Calculated properties

compound & symmetry & case & method & remark & result \\
\hline
zero-bias junction of FE Hf$_{0.5}$Zr$_{0.5}$O$_2$(001) (Pca2_1) with Ti-terminated TiN(111) on both sides & - & 8 cation planes thick, ordered alloy, rock-salt TiN strained to fit the film, abrupt single-domain model, polarization counted from cubic fluorite, with W in place of all the outermost cations and 1 O added for each outermost cation at its top interface, polarized away from the top interface & TASK on r²SCAN+rVV10 geometries & not checked against measurements; the film became distorted at an interface & out-of-plane electric field in the film (negative if it opposes the polarization) -11.7 MV/cm \\
monoclinic HfO$_2$ & - & Y$_{Hf}$-H$_{i}$ complex, charge -1, spin 1/2, about C1 symmetry, nucleus: Hf with 7 O at 2.05 to 2.23 Å, 3.34 Å from the atom with the most spin & DD-PBE0 on HSE06 geometries & hardly checked against measurements for such a metal; this charge is never the stable one; the orbital term is left out, and may be large; the isotropic part lacks core polarization & isotropic ¹⁷⁷Hf hyperfine coupling a 17.4 MHz; axial ¹⁷⁷Hf hyperfine coupling b (A∥ = a + 2b) -0.89 MHz \\
an extra Ge atom in amorphous La2O3 & - & charge +2, mean over cells & DFT (r2SCAN) & a learned potential made the glass & Bader charge of Ge (at the start of migration) 1.19 e; net spin moment (at the start of migration) 0.0 μB; distance from Ge to its nearest atom (at the start of migration) 1.86 Å; strain energy of the glass (at the start of migration) 1.68 eV \\
4H-SiC & P63mc & P on C's site next to vanadium (V, which isn't a vacancy) on Si's site, 4H polytype, charge +2, C3v symmetry, atom: the defect's P, with 3 Si and 1 V as neighbours & RPBE at r²SCAN's lattice & - & single-atom (Einstein) wavenumber (stiffest axis, with all other atoms held) 437 cm-1 \\
amorphous In-Zn oxide (In:Zn = 2:1) & - & O atom (bonded to 4 In; 2.94 Å from the defect) at an O vacancy (charge 0; the missing O was bonded to 3 In; nearest metals In at 1.6 Å, In at 2.0 Å, In at 2.4 Å, Zn at 3.1 Å and In at 3.5 Å) & LAK on r²SCAN geometries & such values missed their lab check; a learned potential made the glass & quadrupole coupling C_Q of ¹⁷O 1.90 MHz \\
SiH$_4$(ads) → SiH$_3$(ads) + H(ads) over O-precovered (13.4 per nm²) Ru/Si-terminated RuSi(110) of the CsCl type & - & 0.97 nm² surface supercell & harmonic transition-state theory on RPBE//rev-vdW-DF2 & the surface itself rearranges; the layer rearranges into a lower form than its reference; it may split as it lands; the layer has a lower arrangement that the search missed; counts from the reactant's rearranged layer; the top may be too high, as its layer is in a higher form than the reactant's; may include a further rebuilding of the surface; DFT didn't follow the whole path; an earlier saddle may be higher; the reactant is unbound in this method, so this means little & log10 of the forward rate constant in s⁻¹ (200 °C) 0.5; log10 of the forward rate constant in s⁻¹ (300 °C) 2.3; log10 of the forward rate constant in s⁻¹ (400 °C) 3.5 \\
gaseous Si(OMe)3(OPh) & - & name: trimethoxy(phenoxy)silane & binary-encounter-Bethe (BEB) theory on Hartree-Fock orbitals with an ωB97M-V threshold & this method missed its lab check & peak total electron-impact ionization cross section 27.9 Å² \\
diamond cubic Si & - & Au$_{Si}$-O$_{i}$ complex, net magnetization 0 μB (q = +1), 1 μB (q = 0) & HISS & such barriers missed their lab check, and real ones can be far lower & Marcus capture barrier (electron capture at charge +1) 1.86 eV; Marcus capture barrier (hole capture at charge 0) 0.12 eV \\
amorphous In2O3 & - & In atom (bonded to 6 O; 2.73 Å from the defect) at interstitial H (charge -1; as a hydroxyl; nearest metals In at 2.5 Å, In at 2.6 Å, In at 2.7 Å, In at 2.9 Å and In at 3.0 Å) & HSE06 on r²SCAN geometries & such values missed their lab check, which had only other elements; a learned potential made the glass; it may ionize in a larger cell; metals trap two of the electrons, and in HSE06 such forms are almost never as stable as charge +1 & quadrupole coupling C_Q of ¹¹⁵In -168 MHz \\
W/o-ZrO$_2$/W stack in short circuit ((001)-oriented Pca2_1 film, (110)-oriented metal) & - & 8 cation planes thick, bcc W strained to fit the film, abrupt single-domain model, polarization counted from cubic fluorite, with 1 O removed for each outermost cation at its top interface, polarized toward the top interface & RPBE on r²SCAN+rVV10 geometries & not checked against measurements & out-of-plane electric field in the film (negative if it opposes the polarization) -4.5 MV/cm \\
amorphous InGaZnO_x (In/Ga/Zn molar ratio 1/1/2) & - & O atom (bonded to 1 Ga and 3 Zn; 2.88 Å from the defect) at an O vacancy with one H 2.2 Å away (charge -1; as H on metal; the missing O was bonded to 2 Ga and 1 Zn; the metals nearest to the vacant site are Ga at 1.6 Å, Zn at 1.7 Å, Ga at 2.7 Å, Zn at 3.1 Å and Zn at 3.2 Å) & DFT (r2SCAN) & not checked against measurements; a learned potential made the glass; metals trap two of the electrons, and in HSE06 such forms are almost never as stable as charge +1; includes a lasting rearrangement of the glass; without the cell's charged background, about 0.2 eV higher per unit of positive charge; with the core hole its sign may differ & initial-state O 1s binding-energy shift (relative to its element's mean in the defect-free film) -0.03 eV; initial-state O 1s binding-energy shift (relative to the same atom without the defect) -0.17 eV \\
aqueous cleavage of the Si-N bond of Si(NHSiH$_3$)$_2$(NH$_2$)-NH$_2$ (a cluster model of silicon nitride) by the HO$_2$⁻ anion with its O-O bond intact & - & 3 additional explicit H₂O, etchant at 1 mol L⁻¹, associative reaction path & r²SCAN-D4/SMD//B3LYP-D4 & this method missed its lab check; in ωB97M-V/SMD it lies below a neighboring minimum, so is no barrier from that side & Gibbs energy of the third transition state relative to the separated reactants (Si-N breaks, 25 °C) 11.8 kJ/mol \\
O vacancy in the near-interface region of SiO$_2$ on strained Si$_{0.5}$Ge$_{0.5}$(001) (matched to Si) & - & 4.2 Å from interface 1 in a-SiO$_2$, coordinated by 2 Si & hybrid DFT (HSE06) & one site in one model; shallow levels aren't counted & stable charge across the gap of Si0.5Ge0.5 0.00 e \\
ZrO$_2$($\bar{1}$11) (monoclinic, hydroxylated, bridging OH at 4.5 nm⁻²) & - & C atom (bonded to 3 H and C) of intact adsorbed HexSH, coverage 0.75 × 10¹⁴ cm⁻² & HSE06 ΔSCF on r²SCAN+rVV10 geometries & its lab check passed, but had no case like this; at best metastable, as a reacted form is lower & core-level C 1s binding energy (from the vacuum level of the adsorbate-free surface, calibrated to one measured line) 289.54 eV \\
α-cristobalite SiO$_2$ (101) with a trimethylsiloxy grafting density of 2.4 nm⁻² and a surface OH density of 2.4 nm⁻² & - & C atom (in a molecule with no bond to the surface; bonded to 2 H and 2 C; one of 2 alike) of intact adsorbed BuPO3H2, coverage 0.61 × 10¹⁴ cm⁻² & r²SCAN ΔSCF on r²SCAN+rVV10 geometries & its lab check passed, but had no case like this; one of several forms of this termination & core-level C 1s binding energy (from the vacuum level of the adsorbate-free surface, calibrated to one measured line) 290.10 eV \\
gas-phase reaction WOF$_3$I + HI → WOF$_2$I$_2$ + HF & - & - & ωB97M-V//ωB97X-D3(BJ) & - & Eckart tunneling factor at the highest transition state (100 °C) 1.3; Eckart tunneling factor at the highest transition state (200 °C) 1.2; Eckart tunneling factor at the highest transition state (300 °C) 1.1; Eckart tunneling factor at the highest transition state (400 °C) 1.1 \\
Pca2₁ HfO$_2$ with 6.25% Y on cation sites, compensated by vacancies on 1.56% of O sites & - & (111) layer under equibiaxial strain of 0%, one Hf$_{30}$Y$_2$O$_{63}$ special quasi-random cell, domain-wall-free switching with interchange of spacer and polar sublayers & r²SCAN+rVV10 & - & mean travel of the anions relative to the cations 0.537 Å; effective charge of an anion over its travel -1.95 e \\
amorphous In-Ga mixed oxide with a molar In-to-Ga ratio of 1:2 & - & O atom (bonded to 2 In and 2 Ga; 3.68 Å from the defect) at interstitial H (charge -1; as a hydroxyl; nearest metals Ga at 2.4 Å, Ga at 2.5 Å, Ga at 2.7 Å, Ga at 2.8 Å and In at 3.2 Å) & DFT (r2SCAN) & not checked against measurements; a learned potential made the glass; it may ionize in a larger cell; metals trap two of the electrons, and in HSE06 such forms are almost never as stable as charge +1; without the cell's charged background, about 0.2 eV higher per unit of positive charge; with the core hole its sign may differ & initial-state O 1s binding-energy shift (relative to its element's mean in the defect-free film) 0.09 eV; initial-state O 1s binding-energy shift (relative to the same atom without the defect) 0.10 eV \\
Pca2₁ Hf$_{0.75}$Zr$_{0.25}$O$_2$ with 3.12% Ca on cation sites, compensated by vacancies on 1.56% of O sites & - & stress-free, one Hf$_{23}$Zr$_8$CaO$_{63}$ SQS, monodomain, 1 = long axis, 3 = polarization direction with fluorite as the nonpolar reference & hybrid DFT (HSE06) & not checked against measurements & elastic constant C44 91 GPa; elastic constant C55 81 GPa; elastic constant C66 120 GPa \\
amorphous InGaZnO_x (In/Ga/Zn molar ratio 3/1/1) & - & In atom (bonded to 6 O; to 5 O without the defect; 3.15 Å from the defect) at interstitial H (charge -1; as a hydroxyl; nearest metals Zn at 2.3 Å, In at 2.4 Å, In at 2.5 Å, In at 3.0 Å and In at 3.2 Å) & LAK on r²SCAN geometries & such values missed their lab check, which had only other elements; a learned potential made the glass; it may ionize in a larger cell; metals trap two of the electrons, and in HSE06 such forms are almost never as stable as charge +1; the sign means little, as η is near 1 & quadrupole coupling C_Q of ¹¹⁵In 311 MHz \\
MgZnSe$_2$ & No. 115 & Pd$_{i}$, ordered alloy & r²SCAN+rVV10 with HSE06 band edges & a lower state may be missing; less sure for a partly filled d or f shell; the host's gap may be too narrow & transition level above valence band (+2/+1) 0.30 eV; transition level below conduction band (+2/+1) 2.64 eV; transition level above valence band (+1/0) 0.81 eV; transition level below conduction band (+1/0) 2.13 eV \\
amorphous Ga-Zn mixed oxide with a molar Ga-to-Zn ratio of 1:1 & - & H atom (neighbours Ga at 1.63 Å (which has 3 O), Zn at 1.97 Å (3 O); nearest O at 2.82 and 2.82 Å) at an O vacancy holding two H (charge 0; as two H on metals; the missing O was bonded to 2 Ga and 1 Zn; nearest metals Ga at 1.8 Å, Zn at 2.0 Å, Zn at 3.0 Å, Zn at 3.1 Å and Ga at 3.2 Å) & LAK on r²SCAN geometries & such values missed their lab check, which had only other elements; a learned potential made the glass; includes a lasting rearrangement of the glass & quadrupole coupling C_Q of ²H 0.070 MHz; field-gradient asymmetry η 0.15 \\
the reaction Mo((CH3)3CN)2(N(CH3)2)2* → Mo((CH3)3CN)2(CH3NCH2)(N(CH3)2)* + H* on Si-terminated tetragonal MoSi2(112) precovered with 4.8 CH3 per nm² & - & 1.65 nm² cell & rev-vdW-DF2 & this method missed its lab check on clean surfaces' barriers; the barrier may be too high, as the path starts above the reactants' lowest state; the surface itself rearranges; the layer rearranges into a higher form than its reference, and a lower one may exist; it binds differently on the clean surface & energy of the transition state less that on the clean surface, both relative to the gas 3.00 eV \\
Pb$_2$ZrTiO$_6$ & No. 160 & Cd$_{Pb}$, lattice site of multiplicity 3 and Wyckoff letter a, bonded to 9 O, bond lengths averaging 2.77 Å & hybrid DFT (HSE06) & this charge state isn't settled & distance from the Cd atom to its nearest neighbour, O (charge +4) 2.26 Å; displacement of the Cd atom from the lattice site (charge +4) 0.47 Å; distance from the Cd atom to its nearest neighbour, O (charge +3) 2.27 Å; displacement of the Cd atom from the lattice site (charge +3) 0.55 Å; distance from the Cd atom to its nearest neighbour, O (charge +2) 2.25 Å; displacement of the Cd atom from the lattice site (charge +2) 0.42 Å \\